{"formula": "Si (elemental silicon)", "case": "substitutional Te neighboring the vacancy, charge -1, spin 1/2, about Cs symmetry, nucleus: Si with 4 Si at 2.36 to 2.37 Å, 6.15 Å from the atom with the most spin, mean of 2 alike", "xc": "HSE", "remark": "the isotropic part lacks core polarization", "A_iso(²⁹Si) [MHz]": -9.45, "b(²⁹Si) (A∥ = a + 2b) [MHz]": -1.72}
{"formula": "alpha-quartz SiO2", "sg": "P3221", "case": "C on O's site next to C on Si's site, charge -1, spin 1/2, about C1 symmetry, nucleus: Si with 3 O at 1.63 to 1.66 Å and 1 C at 1.85 Å, 1.85 Å from the atom with the most spin", "xc": "r2SCAN on HSE06 geometries", "remark": "this charge is never the stable one; the isotropic part lacks core polarization", "A_iso(²⁹Si) [MHz]": 47.5, "b(²⁹Si) (A∥ = a + 2b) [MHz]": -3.35}
{"formula": "beta-Si3N4", "sg": "P63/m", "case": "Cr on Si's site, charge +1, spin 1/2, about Cs symmetry, nucleus: Si with 4 N at 1.72 to 1.76 Å, 2.96 Å from the atom with the most spin, mean of 2 alike", "xc": "HSE", "remark": "the isotropic part lacks core polarization", "A_iso(²⁹Si) [MHz]": -18.9, "b(²⁹Si) (A∥ = a + 2b) [MHz]": -1.80}
{"formula": "3C-carborundum", "sg": "No. 216", "case": "O replacing C neighboring a vacancy on the C sublattice, 3C polytype, charge +1, spin 1/2, about Cs symmetry, nucleus: Si with 4 C at 1.88 to 1.91 Å, 3.06 Å from the atom with the most spin, mean of 2 alike", "xc": "DD-PBE0 on HSE06 geometries", "remark": "the isotropic part lacks core polarization", "A_iso(²⁹Si) [MHz]": -7.86, "b(²⁹Si) (A∥ = a + 2b) [MHz]": -1.25}